HSE06 run on CrMoN2 (#123), at 3 GPa (remark: doubtful: the run may have ended in a false, metastable or unconverged electronic or spin state) finished: magnetic moment = 0.29 μB/atom
HSE06 run on B2MgSe4 (#87) finished: computed smallest direct gap = 2.469 eV, hole mass (harmonic mean over directions) = 0.526 m_e